a-Y₀.₆Si₀.₄O₁.₇; r²SCAN+rVV10 (remark: a learned potential made the glass); mass density (ρ): 4.246 g/cc; Young's modulus: 99.8 GPa; average cation coordination number: 5.53; bond length (mean): 2.118 Å; per-atom formation energy: -3.53 eV atom⁻¹